DFT results

At the PET-OMat-S (machine-learned potential) level, orthorhombic Ta$_3$Cr$_2$Mn (Cmmm) shows an enthalpy of formation of -0.13 eV per atom.
According to DFT-PBEsol, Mn2Co2Ni2Au2N (Fmmm) has an enthalpy of formation of -0.04 eV per atom.
According to DFT-r2SCAN, tetragonal ZnHfN$_2$ (I$\bar{4}$2d) has an enthalpy of formation of -1.09 eV per atom.
At the DFT-PBEsol level, orthorhombic Mg$_2$ZnHgSe$_2$Te$_2$ (Amm2) shows an enthalpy of formation of -0.65 eV per atom.
At the r²SCAN+D3(BJ)-ATM level, orthorhombic In$_8$Ge$_2$Sb$_4$SeS (Amm2) shows an enthalpy of formation of -0.25 eV per atom.
At the DFT-HSE06 level, MgHgZn2Te3Se (P1) shows an enthalpy of formation of -0.68 eV per atom.
According to AM05, hexagonal Ni$_7$Ge (P$\bar{6}$m2) has an enthalpy of formation of -0.14 eV per atom.
According to MS-B86bl, Ti2NbVO8 (Imm2) (remark: doubtful: it includes the strain energy of another functional's geometry) has an enthalpy of formation of -2.69 eV per atom.